a-GaZnO (Ga:Zn = 1:2), Zn atom (bonded to 4 O; 3.45 Å from the defect) at interstitial H (charge -1; as a hydroxyl; nearest metals Zn at 2.2 Å, Zn at 2.4 Å, Zn at 2.4 Å, Zn at 2.5 Å and Zn at 2.6 Å) by LAK on r2SCAN geometries (remark: such values missed their lab check; a learned potential made the glass; metals trap two of the electrons, and in HSE06 such forms are almost never as stable as charge +1; includes a lasting rearrangement of the glass) -> ⁶⁷Zn NQCC (C_Q) 24.2 MHz